Simulation summary

| Formula | Space group | Case | Theory | Remark | Surface formation energy [J/m2] |
|---|---|---|---|---|---|
| Cu2GeTe3 (100) | Imm2 | - | r2SCAN+rVV10 | - | 0.50 |
| Sn7TaW8O32 (01-1) | P1 | - | r2SCAN meta-GGA | perhaps lowered by a distortion | 0.51 |
| La3BiO2 (103) | I4/mmm | - | r2SCAN+rVV10 | - | 0.89 |
| Hf3Co2Zn3 (021) | Cmcm | - | r2SCAN meta-GGA | perhaps lowered by a distortion | 1.65 |
| CaCu3Ir4O12 (321) | Im-3 | - | r2SCAN meta-GGA | - | 1.51 |
| B1 MgTe (311) | - | - | r2SCAN+rVV10 | - | 0.55 |
| BaPd3Au2 | Cmmm | (100) surface | r2SCAN meta-GGA | - | 1.14 |
| La4GeTe3 (010) | Cmmm | - | r2SCAN+rVV10 | - | 0.67 |
| Sc16HfCo24Ir7 (110) | C2/m | - | r2SCAN meta-GGA | - | 2.15 |
| Sr16Ru15O48 (102) | P-1 | - | r2SCAN meta-GGA | - | 1.21 |
| Zr4NbGa3 (210) | I4/mcm | - | r2SCAN meta-GGA | - | 1.94 |
| SnGe2Si (114) | I-42d | - | r2SCAN meta-GGA | may be polar | 1.05 |
| CePt2Be2N (110) | I4/mmm | - | DFT (PBEsol) | - | 1.70 |
| K2NaInSb2 | Cmce | (130) surface | r2SCAN meta-GGA | - | 0.28 |
| CoPdGe2 (111) | Pmc2_1 | - | r2SCAN meta-GGA | - | 1.48 |
| Sc3Co4P4 | Immm | (011) surface | r2SCAN meta-GGA | - | 1.64 |
| La2SbCl2 | P-3m1 | (0001) surface | r2SCAN+rVV10 | - | 0.22 |
| Zr2TcTl (331) | Fm-3m | - | r2SCAN meta-GGA | - | 1.37 |
| HfZrIr (210) | Fmmm | - | r2SCAN meta-GGA | - | 2.04 |
| SrB4S7 (011) | Pmn2_1 | - | r2SCAN meta-GGA | may be polar | 0.54 |
| CaBeSi2N4 (211) | I-4 | - | r2SCAN meta-GGA | may be polar | 1.28 |
| Ta7Nb8PbC16 | P-1 | (031) surface | r2SCAN meta-GGA | - | 1.25 |
| ThSi2 | I41/amd | (110) surface | r2SCAN meta-GGA | - | 0.97 |
| Cs3P2 | C2/c | (011) surface | r2SCAN+rVV10 | - | 0.35 |